Calculations on Co1 Sc3 (No. 12) with PBEsol yield a density of 4.13 g/cc and a density of states at the Fermi energy of 1.18 per eV per atom. Calculations on SrMn3O4 (Pmn21) with r2SCAN+U yield an average volume per atom of 15 Å^3/atom. Calculations on MoSI (P21/m) with HSE06 yield a calculated E$_{g}$ of 1.4 eV. With HSE06, we obtain for Pb1 Te2 Tl2 (No. 166) a calculated lowest direct bandgap of 0.28 eV.